TiAlN2 (space group I41/amd, tetragonal), Cl bound to the Al vacancy, Cl coordinated by 6 N + 3 Ti + 1 Al, one Ti relocated to an Al site by PBEsol on rescaled r²SCAN geometries (remark: not checked against measurements; the small cell strains the interstitial, raising its energy; the lone vacancy reconstructs, with one Ti atom moved from its own site to a site of Al) => ZPE-uncorrected E_bind(Cl_i–vacancy) with attraction taken as positive 1.71 eV, vacancy trap binding energy for the chlorine interstitial (attraction positive, r2SCAN ZPVE included) 1.71 eV
TiB2 (space group P6/mmm), Cl trapped at a vacancy of Ti, Cl next to 6 B and 2 Ti by PBEsol on rescaled r²SCAN geometries (remark: not checked against measurements) => ZPE-uncorrected E_bind(Cl_i–vacancy) with attraction taken as positive 7.05 eV, vacancy trap binding energy for the chlorine interstitial (attraction positive, r2SCAN ZPVE included) 7.09 eV
Ti2N (space group P42/mnm, tetragonal), Cl bound to the Ti vacancy, Cl coordinated by 5 Ti and 4 N by PBEsol on rescaled r²SCAN geometries (remark: not checked against measurements; the lowest interstitial has a host atom off its site, which may take a high barrier to reach; in the undisturbed crystal it would dissolve less, bind to vacancies more strongly and perhaps move faster) => ZPE-uncorrected E_bind(Cl_i–vacancy) with attraction taken as positive 2.41 eV, vacancy trap binding energy for the chlorine interstitial (attraction positive, r2SCAN ZPVE included) 2.43 eV
MoP (space group P-6m2), Cl trapped at a vacancy of P, Cl next to 6 Mo and 2 P by r²SCAN+rVV10 on rescaled r²SCAN geometries (remark: not checked against measurements) => ZPE-uncorrected E_bind(Cl_i–vacancy) with attraction taken as positive 6.70 eV, vacancy trap binding energy for the chlorine interstitial (attraction positive, r2SCAN ZPVE included) 6.73 eV
ZrSi2 (space group Cmcm, orthorhombic), Cl bound to the Si vacancy, minimum-energy V_Si site, local environment of Cl: 10 Si, 4 Zr by PBEsol on rescaled r²SCAN geometries (remark: not checked against measurements; includes the vacancy's move to another kind of site) => ZPE-uncorrected E_bind(Cl_i–vacancy) with attraction taken as positive 3.80 eV, vacancy trap binding energy for the chlorine interstitial (attraction positive, r2SCAN ZPVE included) 3.81 eV
MoSi2 (space group I4/mmm), Cl trapped at a vacancy of Si, Cl next to 5 Mo and 9 Si by PBEsol on rescaled r²SCAN geometries (remark: not checked against measurements) => ZPE-uncorrected E_bind(Cl_i–vacancy) with attraction taken as positive 6.79 eV, vacancy trap binding energy for the chlorine interstitial (attraction positive, r2SCAN ZPVE included) 6.82 eV